First-principles data

Task: estimate the rVV10 result for Br replacing S (site 2 of 8) in MoVSn$_{2}$S$_{8}$ [No. 156] (site fraction 1/32).
Answer: unit cell dimension a 3.447 Å, unit-cell parameter c 24.50 Å, avg. dopant–NN distance (3 neighbors) 2.973 Å and ΔV$_{atom}$/V$_{atom}$ 1.208 %

Q: What does DFT-PBEsol give for Ru2CuCo2 [Cm]?
A: The unit cell dimension a is 4.463 Å, the b is 2.578 Å, the unit-cell parameter c is 10.45 Å, the density is 10.71 g/cc, the ⟨d$_{NN}$⟩ is 2.509 Å and the average distance from Cu to its 12 nearest neighbors is 2.579 Å.

Q: What does DFT-r2SCAN give for CeSi2 [I41/amd]?
A: The unit cell dimension a is 4.098 Å and the unit-cell parameter c is 14.12 Å.
Experimentally, CeSi2 (I41/amd) has a = 4.156 Å (ThSi2 type, X-ray diffraction).

Q: What does DFT-HSE06 give for a silicon-on-phosphorus substitution in SrTiP₂O₈ [C2/c] (on 1 of 8 sublattice sites)?
A: The unit cell dimension a is 16.61 Å, the b is 5.206 Å, the unit-cell parameter c is 8.265 Å, the avg. dopant–NN distance (4 neighbors) is 1.624 Å and the ΔV$_{atom}$/V$_{atom}$ is 0.458 %.

Task: estimate the DFT-PBEsol result for As replacing Sb (next to 4 Ca and 8 Sb) in CaSb$_{2}$ [No. 70] (site fraction 1/16).
Answer: unit cell dimension a 6.236 Å, b 6.255 Å, unit-cell parameter c 33.03 Å, avg. dopant–NN distance (12 neighbors) 3.379 Å and ΔV$_{atom}$/V$_{atom}$ -1.008 %

Q: What does DFT-PBEsol give for Ti replacing Y in BaYF$_{5}$ [No. 123] (site fraction 1/4)?
A: The unit cell dimension a is 3.780 Å, the unit-cell parameter c is 6.576 Å, the avg. dopant–NN distance (8 neighbors) is 2.147 Å and the ΔV$_{atom}$/V$_{atom}$ is -2.709 %.

Q: What does DFT-r2SCAN give for Ca substituting for Rb in RbTe [Pbam] (1 in 16)?
A: The unit cell dimension a is 5.966 Å, the b is 11.15 Å, the unit-cell parameter c is 4.818 Å, the avg. dopant–NN distance (11 neighbors) is 3.761 Å and the ΔV$_{atom}$/V$_{atom}$ is -0.705 %.

Q: What does DFT-r2SCAN give for Ba$_{4}$PtP [No. 15]?
A: The unit cell dimension a is 9.265 Å, the b is 19.16 Å, the unit-cell parameter c is 7.938 Å, the density is 4.492 g/cc, the ⟨d$_{NN}$⟩ is 3.135 Å and the lattice parameter β (conventional cell) is 125.5 deg.